[r²SCAN+rVV10] CuC₁₀N₂H₆I₄Br₂ (P-1, triclinic): electrons per atom (filled shells, Cu 3d) = 9.4, band centre from the valence band top (filled shells, Cu 3d) = -2.55 eV, electrons per atom (filled shells, C 2p) = 2.7, band centre from the valence band top (filled shells, C 2p) = -5.47 eV, electrons per atom (filled shells, N 2p) = 3.4, band centre from the valence band top (filled shells, N 2p) = -5.60 eV
[r2SCAN meta-GGA] Co₂Ni₃Cu (P-3m1, trigonal): states at the Fermi level per eV per atom of its element (Co 3d) = 0.94, states at the Fermi level per eV per atom of its element (Ni 3d) = 0.75, states at the Fermi level per eV per atom of its element (Cu 3d) = 0.26
[r²SCAN with spin–orbit coupling] Cs₂NaCl₃ (Cmcm, orthorhombic): valence spin splitting = 0.00 meV, valence spin splitting coefficient α = 0.00 eV Å, conduction spin splitting = 0.00 meV, conduction spin splitting coefficient α = 0.00 eV Å
[r2SCAN meta-GGA] AgRuO₃ (Pmmm, orthorhombic): states at the Fermi level = 0.46 per eV per atom
[r²SCAN+rVV10] C₂₂H₁₈O₈Zn (C2, monoclinic): elastic constant (C46) = -1.0 GPa
[r2SCAN meta-GGA] La₅Ga₂ (Ibam, orthorhombic): states at the Fermi level = 1.00 per eV per atom
[r²SCAN+rVV10] C26H34Ag2N10O6 (P-1): nearest neighbours (Ag–O) = 2.27 Å
[r2SCAN meta-GGA] TaRuRhGe (I-4m2, tetragonal): elastic constant (C11) = 301 GPa, elastic constant (C12) = 262 GPa, elastic constant (C13) = 189 GPa, elastic constant (C33) = 400 GPa, elastic constant (C44) = 61.1 GPa, elastic constant (C66) = 173 GPa
[r2SCAN meta-GGA] Ti₂CoAs (P2₁/m, monoclinic): elastic constant (C46) = 8.0 GPa
[r2SCAN meta-GGA] La2NiCu3Sn4 (P-4m2): permittivity at 633 nm (ε1) = -1.2, permittivity at 633 nm (ε2) = 18
[r2SCAN meta-GGA] Ca₃PdSn₅ (P-62m, hexagonal): states at the Fermi level = 0.37 per eV per atom
[r2SCAN meta-GGA] YMgZn (Pnma): plasma frequency = 3.38 eV, rms Fermi velocity = 4.46 ×10⁵ m/s, resistivity times mean free path = 20.5 ×10⁻¹⁶ Ω m², lowest plasma frequency = 3.32 eV, highest plasma frequency = 3.45 eV, resistivity times mean free path along best axis = 19.7 ×10⁻¹⁶ Ω m²